(001)-oriented B1 La1 N1 Rh1 surface (P4/nmm, no. 129), 22.4 Å film by r2SCAN -> density of states within about 0.2 eV of the Fermi level 0.223 states/eV per atom
Al1 Co6 Fe5, (001) slab, about 12 Å thick ({110} on the underlying cubic axes) by PBEsol -> density of states within about 0.2 eV of the Fermi level 0.654 states/eV per atom, spin polarisation near the Fermi level -44.93 %, largest spin moment on one atom 2.881 μB
(110)-oriented Pt surface (I4/mmm, no. 139), 7.1 Å film by WC -> density of states within about 0.2 eV of the Fermi level 1.760 states/eV per atom
(11-20)-oriented Ni1 Sn1 surface (P63/mmc, no. 194), 13.7 Å film by PBEsol -> density of states within about 0.2 eV of the Fermi level 0.559 states/eV per atom
(100)-oriented Ho1 Pd2 Si2 surface (I4/mmm, no. 139), 4.1 Å film by r2SCAN (remark: doubtful: the cell isn't fully relaxed) -> density of states within about 0.2 eV of the Fermi level 1.131 states/eV per atom, spin polarisation near the Fermi level -39.64 %, largest spin moment on one atom 3.534 μB
RuCoGa2 (Fm-3m) by HSE12s -> density of states within about 0.2 eV of the Fermi level 0.228 states/eV per atom, mean Fermi velocity 9.363 10⁵ m/s
Fe2 La2 N1 P2 (C2/m, no. 12) by PBEsol -> density of states within about 0.2 eV of the Fermi level 0.712 states/eV per atom, shear modulus (Hill average) 73.41 GPa, Young's modulus (Hill average) 185.8 GPa, Poisson's ratio (Hill average) 0.266, longitudinal speed of sound in a polycrystal 5.782 km/s, transverse speed of sound in a polycrystal 3.267 km/s
Nb1 Se8 Zr3 (R-3m, no. 166), atomically thin sheet, 2 layers by TM -> density of states within about 0.2 eV of the Fermi level 0.387 states/eV per atom
(11-20)-oriented Co4 Ni3 Pt1 surface (R3m, no. 160), 5.1 Å film by PBEsol -> density of states within about 0.2 eV of the Fermi level 1.346 states/eV per atom, spin polarisation near the Fermi level -72.97 %, largest spin moment on one atom 1.951 μB
V6Fe7 (R-3m), (10-11) surface, 3.9 Å film by r2SCAN+rVV10 (remark: doubtful) -> density of states within about 0.2 eV of the Fermi level 0.757 states/eV per atom, spin polarisation near the Fermi level -17.76 %, largest spin moment on one atom 3.087 μB
(110)-oriented Mo1 V3 surface (Cmcm, no. 63), 9.8 Å film by HSE06 -> density of states within about 0.2 eV of the Fermi level 0.919 states/eV per atom
(100)-oriented C1 Mo3 N1 Ta1 surface (Imm2, no. 44), 8.5 Å film by r2SCAN -> density of states within about 0.2 eV of the Fermi level 0.546 states/eV per atom
(100)-oriented Sc1 Si1 Y1 surface (I4/mmm, no. 139), 8.3 Å film by r2SCAN+D3(BJ) -> density of states within about 0.2 eV of the Fermi level 1.258 states/eV per atom
Y2Cu2O5 (C2/m), (100) surface, 11.5 Å film by r2SCAN+D3(BJ) -> density of states within about 0.2 eV of the Fermi level 0.295 states/eV per atom
(100)-oriented Pt4 Rh4 Ru1 surface (I4/mmm, no. 139), 8.2 Å film by HSE06 -> density of states within about 0.2 eV of the Fermi level 0.811 states/eV per atom
Ag2 In2 Mg1 Sr1 (P-3m1, no. 164) by N12 -> density of states within about 0.2 eV of the Fermi level 0.434 states/eV per atom
Al1 La1 Mg1 Ni1, (110) slab, about 8 Å thick (on the ordered crystal's own axes), with In for the outermost Al by r2SCAN -> density of states within about 0.2 eV of the Fermi level 0.761 states/eV per atom
(110)-oriented Pd3 Se1 surface (Cmcm, no. 63), 9.1 Å film by PBEsol -> density of states within about 0.2 eV of the Fermi level 0.683 states/eV per atom
C5 Hf1 Ta3 W1 (I4mm, no. 107) by HSE12s -> density of states within about 0.2 eV of the Fermi level 0.275 states/eV per atom
(110)-oriented Bi2 Ga1 surface (I4/mmm, no. 139), 13.2 Å film by r2SCAN -> density of states within about 0.2 eV of the Fermi level 0.379 states/eV per atom
HfZr3Nb (P-1), (010) surface, 21.0 Å film by optB88-vdW -> density of states within about 0.2 eV of the Fermi level 1.327 states/eV per atom
Ir1 Rh3 (Pm-3m, no. 221) by LDA -> density of states within about 0.2 eV of the Fermi level 1.262 states/eV per atom, mean Fermi velocity 5.122 10⁵ m/s
(100)-oriented Au6 Pd2 Ta1 surface (C2/m, no. 12), 11.7 Å film by MS-B86bl (remark: doubtful) -> density of states within about 0.2 eV of the Fermi level 0.474 states/eV per atom
Al1 Cu1 Fe1 (P4/nmm, no. 129) by rVV10 -> density of states within about 0.2 eV of the Fermi level 0.448 states/eV per atom, spin polarisation near the Fermi level -4.17 %, largest spin moment on one atom 2.039 μB
cubic UNi2Sn by PBEsol+SOC -> density of states within about 0.2 eV of the Fermi level 1.389 states/eV per atom
BaCoNiP2, (100) film, about 8 Å thick, with Ca for the outermost Ba by HSE06 -> density of states within about 0.2 eV of the Fermi level 0.332 states/eV per atom
Ti4Mo (I4/m) by rVV10 -> density of states within about 0.2 eV of the Fermi level 1.590 states/eV per atom
La2Ni2Ga (P4/mbm), (100) surface, 7.2 Å film by PBEsol -> density of states within about 0.2 eV of the Fermi level 0.669 states/eV per atom
Fe1 Mn4 Ni4 Pt1 (P4mm, no. 99) by r2SCAN -> density of states within about 0.2 eV of the Fermi level 0.469 states/eV per atom, spin polarisation near the Fermi level -40.74 %, largest spin moment on one atom 3.834 μB
Mg1 Sc2 Se1 (R-3m, no. 166) by PBEsol -> density of states within about 0.2 eV of the Fermi level 0.718 states/eV per atom, mean Fermi velocity 2.876 10⁵ m/s, shear modulus (Hill average) 30.59 GPa, Young's modulus (Hill average) 77.59 GPa, elastic constant C11 108.6 GPa, elastic constant C12 24.73 GPa
(10-10)-oriented Ni2 Si1 Zr1 surface (P63/mmc, no. 194), 3.4 Å film by PBEsol -> density of states within about 0.2 eV of the Fermi level 0.819 states/eV per atom
orthorhombic PdGe by r2SCAN+SOC -> density of states within about 0.2 eV of the Fermi level 0.251 states/eV per atom